- ordered FrCl₀.₄I₀.₆ (space group C2/m): HSE06 calculated bandgap 4.5 eV